When MgV₂O₆ (magnesium metavanadate) (space group C2/m, monoclinic) is calculated with RPA@r2SCAN (remark: doubtful: it includes the strain energy of another functional's geometry), the E_form is -2.50 eV atom⁻¹. As measured, it has a formation enthalpy of -526.19 kcal/mol (298 K). We ran RS-DDH+SOC on MgIn₂Te₄ (magnesium indium telluride) (space group P4̄2m, tetragonal) and found that its calculated bandgap energy is 1.41 eV. We ran HSE on Ga₃BNAs₃ (space group Pmm2, orthorhombic) and found that its volume per atom is 17.2 Å³/atom. We ran r²SCAN on Li₂MnSnSe₄ (space group I4̄, tetragonal) and found that its net spin moment is 0.00 μB per atom.